crystal; case; functional; remark; log10(r_net / s⁻¹) per site at 150 °C, competing reactions neglected; log10(r_net / s⁻¹) per site at 250 °C, competing reactions neglected; log10(r_net / s⁻¹) per site at 350 °C, competing reactions neglected
methylated a-SiO₂ representing SiOCH, with surface densities of 2.8 nm⁻² for Si-CH₃ and 1.4 nm⁻² for OH; "reaction O-H* + Ru(acac)2(CO)2 → O-Ru(acac)(CO)2* + Hacac (Ru(acac)2(CO)2 = bis(acetylacetonato)dicarbonylruthenium) at a full inhibitor layer of bis(dimethylamino)dimethylsilane (bound by SiMe2(NMe2)2 + H* → SiC4H12N* + C2H7N; 0.7 per nm²), 1.45 nm² slab cell, gas phase at 10 Pa"; transition-state theory on r2SCAN+rVV10; "not checked against measurements; from a constrained structure, not a true saddle; one patch of a glass that a learned potential made; the slab may have a lower form; with estimated vibrations"; -15.1; -11.7; -9.5